Calculated properties

According to r2SCAN with half a core hole, an O atom (neighbours Zn at 1.96 Å (which has 4 O), Zn at 1.98 Å (4 O), Zn at 2.01 Å (4 O), In at 2.20 Å (6 O); 2.57 Å from the defect) at an O vacancy (charge 0; the missing O was bonded to 1 Ga and 3 Zn; nearest metals Ga at 1.4 Å, Zn at 1.7 Å, Zn at 2.0 Å, Zn at 2.2 Å and In at 2.9 Å) in amorphous indium gallium zinc oxide with an atomic ratio of In:Ga:Zn = 1:1:2 (broadening = 1 eV, energy calibrated to expt. ZnO peak) (remark: not checked against measurements; a learned potential made the glass) has an O K-edge absorption cross section at the 1st of 3 peaks of 1.38 Mb, a peak absorption cross section at the oxygen K edge (2nd peak out of 3) of 0.73 Mb and a σ_abs at the 3rd of 3 O K-edge peaks of 0.82 Mb.

At the transition-state theory with Eckart tunneling on CCSD(T)//ωB97X-D3(BJ) level, the gas-phase formation of Sn(NH2)4 and CH4 from Sn(CH3)(NH2)3 and NH3 by protonolysis (remark: the same calculation in ωB97M-V missed its lab check on rates; its basis overbinds saddles with such heavy atoms, so the barrier is probably too low) shows a common logarithm of the high-pressure limiting rate coefficient in cm³ molecule⁻¹ s⁻¹ at 100 °C of -35.5, a common logarithm of the high-pressure limiting rate coefficient in cm³ molecule⁻¹ s⁻¹ at 200 °C of -31.1, a common logarithm of the high-pressure limiting rate coefficient in cm³ molecule⁻¹ s⁻¹ at 300 °C of -28.2 and a common logarithm of the high-pressure limiting rate coefficient in cm³ molecule⁻¹ s⁻¹ at 400 °C of -26.0.

According to RPBE, an Os monomer on W(100) (remark: the same calculation in r2SCAN+rVV10 missed its lab check on barriers) has an E_d (hopping, easiest direction) of 1.672 eV, an adatom migration barrier for hopping in the second most favorable direction of 1.766 eV and a barrier for replacement of a surface-layer atom by the adatom (exchange process) of 1.701 eV.

At the HSE06 on r2SCAN geometries level, an O atom (bonded to 1 In, 1 Ga and 2 Zn; 3.14 Å from the defect) at an O vacancy with one H 2.7 Å away (charge -1; as H on metal; the missing O was bonded to 2 In and 1 Zn; the metals nearest to the vacant site are Zn at 1.7 Å, In at 1.7 Å, In at 2.3 Å, Zn at 3.2 Å and In at 3.3 Å) in low-density amorphous InGaZnO4 (5.53 g/cm³) (remark: such values missed their lab check; a learned potential made the glass; metals trap two of the electrons, and in HSE06 such forms are almost never as stable as charge +1; the sign means little, as η is near 1) shows an oxygen-17 quadrupolar coupling C_Q of 4.25 MHz.

According to HSE, isolated N adatom on an unsupported GaS monolayer (remark: the same atoms are lower as another defect; such values missed their lab check) has a (+/0) donor level above the valence band of 0.31 eV, a (+/0) donor level below the conduction band of 2.92 eV, a (+1/0) transition level referenced to vacuum of -6.46 eV, a (0/-) acceptor level above the valence band of 2.21 eV, a (0/-) acceptor level below the conduction band of 1.03 eV and a (0/-1) transition level referenced to vacuum of -4.57 eV.

According to r2SCAN+rVV10, the reaction O-H* + InMe2(dmp) → O-InMe(dmp)* + CH4 (first ligand exchange; dmp = 3-dimethylaminopropyl) on SiO2(101) (α-cristobalite, 4.9 single silanols/nm²) (simulation box cross-sectional area: 1.63 nm2) (remark: charges from the smooth valence density) has a q_Bader(reacting O) at the TS of -1.51 e, a q_Bader(reacting H) at the TS of 0.49 e, a q_Bader(reacting In) at the TS of 1.30 e and a q_Bader(reacting C) at the TS of -0.38 e.

At the HSE level, the Fe_i–Au_Si center in diamond cubic Si [Fd-3m, #227] (charge -1, spin 2, about Cs symmetry, nucleus: Si with 4 Si at 2.34 to 2.41 Å and 1 Fe at 2.57 Å, 2.57 Å from the atom with the most spin) (remark: the ground state is unsure; the isotropic part lacks core polarization) shows a Fermi-contact hyperfine coupling a for silicon-29 of -6.40 MHz and an anisotropic HF interaction constant b for ²⁹Si (defined by A∥ = a + 2b) of 0.50 MHz.

At the ωB97M-V/C-PCM//B3LYP-D4 level, the aqueous reaction H2O2 + Si(OH)3(OGa(OH)2(H2O)) → Ga(OH)2(OOH)(H2O) + Si(OH)4 (undissociated molecules at 1 mol/L in pure water, no explicit solvent) (remark: checked against only a few measurements) shows a reaction free energy at 25 °C of 28.0 kJ/mol.

According to r2SCAN on HSE06 geometries, Sr on Hf's site next to Ti on Hf's site in monoclinic HfO2 [P21/c] (charge -1, spin 1/2, about C1 symmetry, nucleus: Hf with 7 O at 2.02 to 2.30 Å, 2.13 Å from the atom with the most spin) (remark: this charge is never the stable one; the isotropic part lacks core polarization) has an A_iso(¹⁷⁷Hf) of -12.8 MHz and a ¹⁷⁷Hf anisotropic hyperfine parameter b (A∥ = a + 2b) of 0.65 MHz.

According to r²SCAN, W_Si near the SiO2/Si3N4 interface (mixed N/O coordination (1 N, 3 O), 1.2 Å inside a-SiO2 from interface 2) (remark: one site in one model; the same calculation in HSE06 missed its lab check) has an effective correlation energy U (negative for negative-U behavior), charge state +1 of 2.30 eV.

At the r2SCAN+rVV10 level, HfS2 (P-3m1) with P on 2.08% of the S sites (6.2×10²⁰ cm⁻³) (3D bulk layered phase, charge-neutral ordered dopants, undoped r2SCAN+rVV10 cell, 3m dopant site) (remark: not checked against measurements) shows a mean nearest-neighbour distance of phosphorus of 2.573 Å, a distance of P from the ideal lattice position of 0.05 Å, a total spin moment per impurity of 1 μ_B and an average distance from the original host atom to its nearest neighbors before substitution of 2.539 Å.

At the rev-vdW-DF2 level, F* on Mo(111) (1.9 F/nm², most stable site) (remark: this method missed its lab check on pure metals) shows an E_ads(F) with μ_F = E(HF, g) − ½ E(H2, g), negative if exothermic of -1.54 eV.

According to HSE06 on r2SCAN geometries, an In atom (bonded to 5 O; to 6 O without the defect; 3.60 Å from the defect) at interstitial H (charge -1; as a hydroxyl; nearest metals In at 2.4 Å, In at 2.7 Å, In at 2.7 Å, In at 2.8 Å and Zn at 2.8 Å) in a-In-Zn-O (cation ratio In:Zn = 2:1) (remark: such values missed their lab check, which had only other elements; a learned potential made the glass; the structure isn't a minimum in HSE06; it may ionize in a larger cell; metals trap two of the electrons, and in HSE06 such forms are almost never as stable as charge +1) has a C_Q(¹¹⁵In) of -310 MHz.

At the r2SCAN+rVV10 level, SiMe4 adsorbed on bare MgO(100) (non-dissociative adsorption, θ = 0.71 nm⁻²) shows a q_ads (Bader, net) of -0.05 e and a vacuum level shift upon adsorption of -0.11 eV.

At the r2SCAN+rVV10 level, the reaction Si-CH3 + H2S → Si-SH + CH4 of one molecule with one Si-CH3 bond in porous organosilicate glass (SiCOH) with two methyl groups to three Si (modelled as Si27C18O45H54) (at one 1.84 Å bond picked as typical, with the attacked Si bonded to O at 1.62, O at 1.62, O at 1.64 and C at 1.84 Å, and the leaving C to H at 1.09, H at 1.09, H at 1.09 and Si at 1.84 Å at angles of 111°, 111° and 111° to the bond) (remark: the glass is a bond-switching model) shows a change in zero-point energy on forming the prereaction complex from the gas-phase molecule and the empty glass of 0.05 eV, a ZPE of the transition state minus that of the free gas and the empty glass of 0.00 eV and a ZPE of products minus ZPE of reactants (free gas and empty glass as reactants, by-product removed to the gas phase) of 0.07 eV.

At the one-shot HSE06 on r2SCAN+rVV10 orbitals and geometries level, a free-standing (-111) film of 6 cation layers cut from monoclinic (P21/c) HfO2 (bare, doped with 2 Lu for Hf and 1 O vacancy per 44 Å² cell, dopants in the second cation layer) (remark: not checked against measurements; includes a move of the O vacancy to the surface; the k-mesh can miss a band edge; 4f levels left out) shows an electron affinity of the surface near the dopants of 1.65 eV and an electron affinity of the far surface of 2.45 eV.

According to ωB97X-D3(BJ), the gas-phase oxidative-addition pathway from IrH(PF3)3 + CH3CH2I to IrH(C2H5)I(PF3)3 has a ΔS‡(298 K, 1 bar) relative to separated reactants on the singlet surface of -197.7 J/(mol K) and a ZPE contribution to ΔH‡ relative to the separated reactants on the singlet surface of 1.7 kJ/mol.

At the PBE0-D3(BJ)//ωB97X-D3(BJ) level, gaseous CoCp(CO)(NCMe) (name: (acetonitrile)(carbonyl)(cyclopentadienyl)cobalt) (remark: not checked against measurements) shows a VDE of the anionic complex of weakly interacting fragments of 1.72 eV.

According to RPBE on rescaled rev-vdW-DF2 geometries, outward diffusion of O at the Si-terminated C49-TiSi2(021) surface (axes a < c < b, the most weakly bound atom of an adsorbed layer of 4.9 O atoms/nm² (4 per cell), with the others left on the surface, from its most stable site up to 2.37 Å deep to that on the surface) (remark: not checked against measurements; the real surface would probably be partly covered by its own adatoms) has an overall classical barrier height (ZPE excluded) of 0.18 eV.

According to transition-state theory on RPBE with PBEsol's prefactor, a single Sb adatom at a square-microfacet (A-type) step on the Hf(0001) surface (remark: the same calculation in r2SCAN+rVV10 missed its lab check on barriers; the program warned about an electronic state; the slab's magnetism may be an artefact; only a scale, as the barrier is under 3 kT) has a terrace hopping rate per path at 100 °C of 6.9e+10 s⁻¹, a terrace hopping rate per path at 250 °C of 1.6e+11 s⁻¹ and a terrace hopping rate per path at 400 °C of 2.6e+11 s⁻¹.

According to r²SCAN, cleavage along the (10-10) plane of hexagonal ZrB2 [P6/mmm, #191] (AlB2 structure, interlayer spacing of 0.91 Å at the cleavage plane before separation, one face B-terminated and the other Zr-terminated) (remark: r2SCAN probably overstates the clean faces' magnetism) has a cohesive stress at a rigid separation of 1.4 Å of 28.4 GPa, a cohesive stress at a rigid separation of 1.9 Å of 18.5 GPa, a cohesive stress at a rigid separation of 2.6 Å of 11.0 GPa and a cohesive stress at a rigid separation of 3.6 Å of 4.38 GPa.

At the r2SCAN (VASP) level, one Te atom replacing one Si atom at the (5,3)-type triple Shockley SF on (0001) in hexagonal SiC [P6_3mc, #186] (4H stacking, Zhdanov indices ordered towards the Si face, total charge 0 e) shows a relaxation volume Ω_rel in the bulk-like region distant from the fault of 11.0 Å³.

At the r²SCAN level, an O vacancy with added F near the interface of Al2O3 on In0.5Ga0.5As(110) (0.3 Å into the amorphous Al2O3 from interface 1, the upper (110) face of In0.5Ga0.5As against Al2O3) (remark: one site in one model; includes a wider rearrangement of the stack; not checked against measurements) shows a F binding energy at fixed charge state q = 0 (free-atom reference, positive = bound) of 3.83 eV, an energy gain upon attaching an isolated fluorine atom with the electron chemical potential at the VBM of In0.5Ga0.5As of 4.57 eV, an E_b vs. free F atom (E_F = E_v + E_g/2 in In0.5Ga0.5As, > 0 if bound) of 4.48 eV and a F binding energy E_b (free-atom reference, positive if bound, E_F at the In0.5Ga0.5As CBM) of 4.38 eV.

According to PBEsol ΔSCF on r2SCAN+rVV10 geometries, an O atom (bonded to 3 Al of the surface) of reacted Mo(CO)6 (split into C6MoO5 (on Al) and O (on Al)) on bare Al(111) (coverage 0.91 per nm²) (remark: not checked against measurements; other products may be lower) has a core-level shift (CLS) of O 1s, after addition of the surface's pre-adsorption work function, with respect to O bound to C in the free hexacarbonylmolybdenum(0) molecule of -4.68 eV.